Crystal; Space group; Case; Theory; Remark; Aluminum-27 A-tensor principal value closest to zero [MHz]; Aluminum-27 A-tensor principal value ranked second by magnitude [MHz]; Largest-magnitude principal value of the ²⁷Al hyperfine tensor [MHz]
wurtzite AlN; P63mc; Li on Al's site next to a vacancy of N, charge 0, spin 1/2, about Cs symmetry, nucleus: Al with 4 N at 1.88 to 1.91 Å, 3.0 Å from the atom with the most spin, mean of 2 alike; HSE; the isotropic part lacks core polarization; 6.06; 6.15; 7.57